Simulation summary

[PBEsol] Fe4CoPd2Ni (P4/mmm), neutral Fe-on-Ni antisite, 32-atom cell: mean outward shift of the defect site's first shell of neighbours = 0.018 Å, largest shift of a host atom = 0.026 Å
[r²SCAN] tetragonal PdNi₁₁Ta₂Ca₂ (I4/mmm): computed band gap = 0.0 eV
[PBEsol+D3(BJ)] tetragonal SnAu (P4/mmm): computed band gap = 0.0 eV [experiment: SnAu (B8_1, P63/mmc): band gap 0 eV (a metal, no gap)]
[vdW-DF3-opt1] AlPt₂MgCa, (100)-oriented film, about 10 Å thick, with Ga for the outermost Al (remark: doubtful): density of states within about 0.2 eV of the Fermi level = 0.396 states/eV per atom
[r2SCAN+D4] cubic SrNaAs (F4̄3m), neutral interstitial lithium atom, 24-atom cell (remark: doubtful: the moment doesn't fit the electron count, so bands are partly filled on this k-mesh): net spin moment of the cell = 0.810 μB, largest spin moment on one atom = 0.020 μB
[PBEsol] MoW₂Ta₃, (100)-oriented film, about 8 Å thick (on the ordered crystal's own axes), with Co for the outermost W: work function = 4.1 eV
[HSE06] tetragonal BaLi₂As₂ (I4/mmm): volume = 22 Å³ per atom
[r2SCAN+D3(BJ)] Re2STe3 (P-1): volume = 24 Å³ per atom